DFT results

Formula	Case	Functional	Remark	Bader effective charge of argon [e]	max. glass-atom displacement [angstrom]	Glass strain energy [eV]
P2O5-SiO2 glass with an atomic ratio Si:P of 8:1 (model composition Si32P4O74)	one Ar atom, site of lowest insertion energy in one supercell, nearest atom of the unperturbed glass 3.02 Å from its center, tightest contact Ar–O 3.16 Å, thermal motion neglected	r²SCAN+rVV10	the glass is a bond-switching model	0.00	0.32	0.01